DFT results

With r²SCAN+rVV10 shifted to the HSE06 gap, we obtain for KAgBeCl4 (potassium silver beryllium chloride) (P2_1/m, no. 11) an index of refraction for b-polarized light (589 nm) of 1.74, a n(589 nm) at 45° from c of 1.75 and a refractive index n at 28° from [100] (λ = 589 nm) of 1.77.